ordered Hf0.5Ti0.5Se2 [P-3m1], point defect Br_Se (next to 3 Ti), 1 in every 16 substituted by SevenNet-0 (machine-learned potential) (remark: doubtful: it includes the strain energy of another functional's geometry) => substitution energy -0.48 eV
ZrTe2 [P-3m1], neutral point defect H_i, 27-atom supercell at -0.75% equibiaxial strain parallel to (0001), Zr-rich growth conditions by DFT (LDA) (remark: doubtful: it includes the strain energy of another functional's geometry) => formation energy 0.17 eV